In experiments on VOCl (Pmmn), the formation enthalpy is -607 kJ/mol (298.15 K).
Task: estimate the r2SCAN+U+rVV10 result for vanadium(III) oxychloride (VOCl) (Pmmn, orthorhombic).
Answer: E_form -2.10 eV atom⁻¹

Task: estimate the r2SCAN meta-GGA result for Nb₂WMo (Fm3̄m, cubic).
Answer: E_form -0.08 eV atom⁻¹

Q: What does r2SCAN meta-GGA give for LaPt₄B (P6/mmm, hexagonal)?
A: The E_form is -0.89 eV atom⁻¹.

Q: What does DFT (PBEsol) give for NbW4Si10 (I4/mmm)?
A: The E_form is -0.47 eV atom⁻¹.

Task: estimate the r2SCAN+rVV10 result for V2O3(OH)2 (C2/m).
Answer: E_form -2.09 eV atom⁻¹

Q: What does r2SCAN+rVV10 give for SrWN₃ (P2₁/c, monoclinic)?
A: The E_form is -0.83 eV atom⁻¹.

Q: What does r2SCAN meta-GGA give for Fe₈Co (I4/mmm, tetragonal)?
A: The E_form is -0.06 eV atom⁻¹.

Q: What does r2SCAN meta-GGA give for Mn₂Pd₇Sn₃ (P3̄m1, trigonal)?
A: The E_form is -0.51 eV atom⁻¹.

Q: What does r2SCANh give for Ga15Mo8SbO48 (Fmm2)?
A: The E_form is -1.99 eV atom⁻¹.

Q: What does r2SCAN+rVV10 give for Nb₄O₅ (P4₂/nmc, tetragonal)?
A: The E_form is -2.46 eV atom⁻¹.

Q: What does r2SCAN+rVV10 give for Nd₂MgSe₄ (Fd3̄m, cubic)?
A: The E_form is -1.92 eV atom⁻¹.

Q: What does r2SCAN meta-GGA give for YMgCu₁₀ (Pmmm, orthorhombic)?
A: The E_form is -0.10 eV atom⁻¹.